{"compound": "Fe2Ni2TaZn", "space_group": "Imm2", "system": "1:1 superlattice", "method": "LDA", "average DOS within approximately ±0.4 eV of the Fermi level [states/eV per atom]": 1.082, "highest spin moment of any atom [Bohr magnetons]": 0.000, "spin polarization around the Fermi energy [%]": -22.89}
{"compound": "LaSiZr2", "space_group": "Cmcm", "method": "r2SCAN", "average DOS within approximately ±0.4 eV of the Fermi level [states/eV per atom]": 1.098}
{"compound": "BaBiN3", "space_group": "Pm-3m", "method": "r2SCAN", "average DOS within approximately ±0.4 eV of the Fermi level [states/eV per atom]": 1.007}
{"compound": "GeN2SnTi6", "space_group": "Amm2", "system": "1:1 superlattice", "method": "PBEsol", "average DOS within approximately ±0.4 eV of the Fermi level [states/eV per atom]": 0.614, "GH [GPa]": 84.16, "isotropic Young's modulus in the Voigt–Reuss–Hill (VRH) scheme [GPa]": 215.4, "max. Γ phonon freq. (computed cell) [cm^-1]": 592.7, "Poisson's ratio from the Hill-averaged bulk and shear moduli": 0.280, "longitudinal acoustic velocity (polycrystalline average) [km s⁻¹]": 6.730}
{"compound": "Ti5V", "space_group": "P-62m", "method": "LDA", "average DOS within approximately ±0.4 eV of the Fermi level [states/eV per atom]": 1.541}
{"compound": "Au2LaSn2", "space_group": "P4/nmm", "method": "OFR2", "remark": "doubtful", "average DOS within approximately ±0.4 eV of the Fermi level [states/eV per atom]": 0.382}
{"compound": "ZrIr2Si", "space_group": "Cmcm", "method": "MS2", "average DOS within approximately ±0.4 eV of the Fermi level [states/eV per atom]": 0.566}
{"compound": "Hf4N2TiZr", "space_group": "Cmmm", "system": "2:2 superlattice", "method": "HSE06", "average DOS within approximately ±0.4 eV of the Fermi level [states/eV per atom]": 0.403}
{"compound": "CoNiPdPt3Si6", "space_group": "Pm", "method": "PBEsol", "average DOS within approximately ±0.4 eV of the Fermi level [states/eV per atom]": 0.169}
{"compound": "CV2Zr", "space_group": "Cmcm", "method": "AM05", "average DOS within approximately ±0.4 eV of the Fermi level [states/eV per atom]": 0.824}
{"compound": "Au2CdSc4Tl", "space_group": "P4/mmm", "system": "1:1 superlattice", "method": "TM", "average DOS within approximately ±0.4 eV of the Fermi level [states/eV per atom]": 0.901}
{"compound": "BiInSn", "space_group": "P3m1", "method": "PBEsol", "average DOS within approximately ±0.4 eV of the Fermi level [states/eV per atom]": 0.521}